Computed values

- rhombohedral V₆C₃O (space group R3, rhombohedral): PBEsol+DMFT calculated bandgap 0.00 eV